Computed values

Q: What does LDA give for Bi substituting for P in chalcopyrite zinc tin diphosphide (sublattice concentration 1/16) (remark: doubtful: it includes the strain energy of another functional's geometry)?
A: The substitution energy E_sub is 1.20 eV.